Compound, Symmetry, Functional, Energy of mixing from Cs3PS3 and Cs3PSe3 in the R3m structure [meV/atom]
Cs3PSeS2, "Cm, #8", DFT-r2SCAN, 1.526